orthorhombic intermetallic ScTa₂Ru [Immm]
functional: r2SCAN+SOC
cell volume per atom: 17.4 A^3/atom

tetragonal TiV₂N (titanium vanadium nitride) [P4/nmm]
functional: GGA-PBEsol
cell volume per atom: 11.4 A^3/atom

orthorhombic Mg₄Mo₃WN₈ (magnesium molybdenum tungsten nitride) [Imm2]
functional: r²SCAN
cell volume per atom: 9.7 A^3/atom

rhombohedral Pd₂SnPbF₁₂ (palladium tin lead fluoride) [R-3m]
functional: r²SCAN
cell volume per atom: 13.2 A^3/atom